Computed values

otherwise hydrogen-covered silicon (110) face, band of the bend of SiH bonded to three Si (6 modes per cell) at the reacting site before the step SiHCl3(g) → SiCl3* + H* (at two bonded surface atoms (bare Si and bare Si)), 1.3 nm² cell; PBEsol; harmonic wavenumber (intensity-weighted mean): 588 cm-1
alpha-quartz SiO2 (P3221), Sn on Si's site next to interstitial H, charge +1, C1 symmetry, local vibrational mode: the 2nd highest of 2, a bend or wag of H across its bond to O; RPBE at r2SCAN's lattice (remark: may lie within the host's longitudinal optical band); harmonic wavenumber: 1213 cm-1
beta-Si3N4 (P63/m), (H_i–Mg_Si) defect complex, charge 0, Cs symmetry, further mode above the host's phonon bands: the highest of 2, largest on an N with 2 Si and 1 Mg as neighbours; r²SCAN; harmonic wavenumber: 1203 cm-1
hydroxylated (-111) surface of monoclinic HfO2 with 2.3 terminal OH/nm² and 2.3 bridging OH/nm², band of the Hf-O stretch of OH bonded to two Hf (mixed with the skeletal bend at Hf bonded to three Cl and three O; one mode per cell) at the reacting site before the step O-H* + O-HfCl3* → (O)2HfCl2* + HCl (earlier: HfCl4 binds at O-H and loses Cl as HCl), 1.3 nm² cell; PBEsol (remark: such values missed their lab check in r2SCAN+rVV10; less sure, as it couples to atoms that were held); harmonic wavenumber: 425 cm-1